First-principles data

According to DFT-r2SCAN, Ir2SnP [P21/c] has a colour CIELAB (L*) of 78, a colour CIELAB (a*) of -1, a colour CIELAB (b*) of 1 and a colour CIELAB (C*) of 2.
At the r2SCAN+rVV10 level, BaIn2SnBi2 [Pmc2_1, #26] shows a field gradient Vzz (Ba) of 4.12 ×10²¹ V/m², a field gradient's asymmetry (Ba) of 0.20, a quadrupole coupling size (Ba) of 23.5 MHz, a highest NQR line (Ba) of 11.8 MHz, a field gradient Vzz (Sn) of -10.1 ×10²¹ V/m² and a field gradient's asymmetry (Sn) of 0.46.
According to r2SCAN+U, Sr2Cr2O7 [C2/m] has a distance to the next valence band of its spin of 0.01 eV.
At the DFT-r2SCAN level, TlMg(SO4)2 [R-3, #148] shows a mean Bader charge (Tl) of 1.25 e, a mean Bader charge (Mg) of 1.79 e, a mean Bader charge (S) of 4.08 e and a mean Bader charge (O) of -1.40 e.
At the DFT-r2SCAN level, Fe2NbSn [Fm-3m, #225] shows an interband ε2 (3 eV) of 24 and an interband ε2 (5 eV) of 11.
At the r2SCAN+rVV10 shifted to the HSE06 gap level, K3Ce2ErS6 [C2/m, #12] shows a refractive index at long wavelengths of 2.01, an electronic permittivity of 4.03, a refractive index at 589 nm of 2.06, a birefringence at long wavelengths of 0.098, a birefringence at 589 nm of 0.116 and a Abbe number of 23.
At the DFT-r2SCAN level, FeNi2RhN [P4/mmm] shows a magnetisation of 1.10 T and a spin polarisation at Fermi level of -59 %.
According to r2SCAN+U, TlCuInF6 [Imma, #74] has a nearest neighbours (Cu–F) of 1.86 Å, a nearest neighbours (In–F) of 2.07 Å and a nearest neighbours (Tl–F) of 2.67 Å.
According to DFT-r2SCAN, CsK2Ca2Cl7 [I4/mmm, #139] has a r2SCAN gap without the coupling of 5.77 eV.
At the DFT-r2SCAN level, ZrIr3Al2 [P4/mmm, #123] shows a mean Bader charge (Zr) of 1.67 e, a mean Bader charge (Ir) of -2.06 e and a mean Bader charge (Al) of 2.25 e.
According to DFT-r2SCAN, NiCu7 [Fm-3m, #225] has a field gradient Vzz (Ni) of 0.00 ×10²¹ V/m².
At the DFT-r2SCAN level, Ti5CuBi3 [P6_3/mcm, #193] shows a field gradient Vzz (Cu) of -0.71 ×10²¹ V/m², a field gradient's asymmetry (Cu) of 0.00, a quadrupole coupling size (Cu) of 3.79 MHz, a highest NQR line (Cu) of 1.89 MHz, a field gradient Vzz (Bi) of -15.2 ×10²¹ V/m² and a field gradient's asymmetry (Bi) of 0.59.
At the DFT-r2SCAN level, Y4RhSeS2 [P2/m, #10] shows a resistivity times mean free path along worst axis of 28.5 ×10⁻¹⁶ Ω m².
According to DFT-r2SCAN, SrPt2O4 [I41/a] has a formation energy of -1.41 eV/atom.
At the DFT-r2SCAN level, TbCo3B2 [P6/mmm, #191] shows an elastic constant (C11) of 404 GPa, an elastic constant (C12) of 99.6 GPa, an elastic constant (C13) of 132 GPa, an elastic constant (C33) of 339 GPa and an elastic constant (C44) of 143 GPa.
According to DFT-r2SCAN, PuOBr [P4/nmm, #129] has an electron mass (in the ab plane) of 4.4 m_e.